Crystal; Case; Functional; Result
the eighth intermediate in the aqueous cleavage of the Si-N bond of Si(NH2)3-N(SiH3)2 (a cluster model of silicon nitride) by HF with H3PO4; "3 further explicit waters, etchant at 1 mol/L, its parts already together, associative path; at this point: adduct"; ωB97M-V/SMD//B3LYP-D4; "Si-N Wiberg bond order (bond to the leaving group) 0.63; intrinsic atomic orbital (IAO) charge on the Si center 1.76 e; IAO charge on the leaving N -1.32 e"
second transition state (TS2) in the mechanism by which H3PO4 cleaves the Si–N bond of SiF3-NHBH2 (a cluster representing SiBN) in water; "3 further explicit waters, etchant at 1 mol/L, associative path; at this point: H transfer"; ωB97M-V/SMD//B3LYP-D4; "Si-N Wiberg bond order (bond to the leaving group) 0.51; intrinsic atomic orbital (IAO) charge on the Si center 2.01 e; IAO charge on the leaving N -0.93 e"
second intermediate species in Si–N bond rupture via HF attack on Si(NH2)2(OH)-NHSiH3 (a molecular model of silicon nitride) in water; "no further explicit waters, etchant at 1 mol/L, associative path; at this point: adduct"; ωB97M-V/SMD//B3LYP-D4; "Si-N Wiberg bond order (bond to the leaving group) 0.37; intrinsic atomic orbital (IAO) charge on the Si center 1.78 e; IAO charge on the leaving N -0.94 e; Wiberg index of the Si–F bond just formed 0.53"
first transition state in the aqueous cleavage of the Si-N bond of Si(OSi(OH)3)(OH)2-NHSiH3 (a cluster model of nitride with silica on it) by H3PO4 with H3O⁺; "3 further explicit waters, etchant at 1 mol/L, its parts already together, associative path; at this point: Si-O forms"; ωB97M-V/SMD//B3LYP-D4; "Si-N Wiberg bond order (bond to the leaving group) 0.51; intrinsic atomic orbital (IAO) charge on the Si center 1.88 e; IAO charge on the leaving N -0.94 e; Wiberg bond index of the forming Si–O bond 0.18"